Calculated properties

1. PtSc3C (space group Imma, orthorhombic), point defect V_Sc^{×} (15-fold site), 30-atom cell, chemical potentials of the pure elements: HSE06 hybrid DFT (remark: doubtful: it includes the strain energy of another functional's geometry) E_form 3.69 eV
2. AgYSrSe3 (space group P2_1/m, monoclinic), (100) surface plane, 8.0 Å thick layer: HSEsol calculated electronic band gap 2.12 eV
3. Co8V5 (space group R-3m, rhombohedral): r2SCAN meta-GGA (remark: doubtful; without LO-TO splitting) top zone-centre optical mode 402 cm⁻¹
4. Ga2ZnPoTe3 (space group Cm, monoclinic): DFT (PBEsol) (remark: doubtful: the gap is so narrow that the bands may be inverted) conduction-band effective mass 0.06 m_e
5. Ga3AuPd4Sr2 (space group P-4m2, tetragonal): r2SCAN+SOC DOS near EF (about ±0.4 eV) 0.434 states/eV per atom
6. ordered W0.75Mo0.25 (space group I4/mmm, tetragonal), (100) surface plane, 4.5 Å thick layer: r2SCAN meta-GGA calculated electronic band gap 0.00 eV
7. AlIn5AsSb5 (space group Cm, monoclinic), point defect In_Sb^{×} (site 4 of 5), 36-atom cell, chemical potentials of the pure elements: SG4 (remark: doubtful: it includes the strain energy of another functional's geometry) E_form 1.53 eV
8. Sn4Cu2Ag7Ni3 (space group Pm, monoclinic): SOGGA11 DOS near EF (about ±0.4 eV) 0.440 states/eV per atom
9. Rb2AgNbS4 (space group Fddd), (010) surface, 6.8 Å film: HSE06 hybrid DFT calculated electronic band gap 3.05 eV
10. TeO2 (space group Ima2, orthorhombic), (100) surface plane, 10.4 Å thick layer: r2SCAN meta-GGA (remark: doubtful: the cells may differ in a second way, such as a distortion that only some of them made, so their differences needn't come from the stated change) surface energy γ 0.44 J/m^2
11. CoFe4Mn4 (space group I4/mmm, tetragonal): MS0 magnetic moment per atom 1.59 μB per atom
12. NbTaSc2Ge2 (space group P-4m2, tetragonal), (001) surface plane, 14.7 Å thick layer: v2-sregTM DOS near EF (about ±0.2 eV) 0.866 states/eV per atom
13. K2AgVS4 (space group Fddd), (010) surface, 9.6 Å film: r2SCAN meta-GGA VBM depth below vacuum 4.99 eV
14. CuGePS (space group R3m, rhombohedral), (11-20) surface plane, 7.5 Å thick layer: HISS calculated electronic band gap 1.44 eV
15. PtZrSSe3, point defect Sn_Zr in a sheet, sublattice concentration 1/6: r2SCAN meta-GGA cell length a 3.712 Å, b-axis lattice constant 6.213 Å, thickness between the outermost atoms 3.235 Å, mean distance between the dopant and its 6 nearest neighbours 2.662 Å, areal strain based on area per atom 1.063 %
16. Au2RbCsO2 (space group Immm, orthorhombic): r2SCAN+D3(BJ)-ATM one-third of the trace of the high-frequency dielectric tensor 3.771, static refractive index n(0) averaged over directions 1.942
17. Al4NiPt3Sr2 (space group C222, orthorhombic): HSEsol DOS near EF (about ±0.4 eV) 0.396 states/eV per atom
18. RbAuBr4 (space group P21/c): HSE06 hybrid DFT shortest interatomic distance d_min 2.434 Å
19. Ag5F6 (space group C2/m, monoclinic), (010) surface plane, 14.6 Å thick layer: DFT (PBEsol) E_vac − EF 5.64 eV
20. CsH2N, thin (110)-oriented layer, thickness t ≈ 10 Å (ordered-cell indices): r2SCAN meta-GGA electron affinity χ 0.60 eV
21. GaAl3Se4TeS (space group Pm, monoclinic): r2SCAN meta-GGA V/N 28.1 A^3/atom
22. HgCd2Se2Te (space group Cm, monoclinic), point defect Sb_Se (next to 2 Cd and 2 Hg), sublattice concentration 1/12: HSE06 hybrid DFT substitution energy E_sub 2.08 eV
23. Ru3MnV2 (space group P4/mmm, tetragonal), (101) surface plane, 5.7 Å thick layer: r2SCAN meta-GGA (remark: not the ground state) surface energy γ 2.85 J/m^2
24. Cu2Ag, thin (11-20)-oriented layer, around 8 Å thick, {211} surface in the parent cubic setting, substitutional Pt on the outermost Ag sites: r2SCAN meta-GGA (remark: doubtful) E_vac − EF 4.75 eV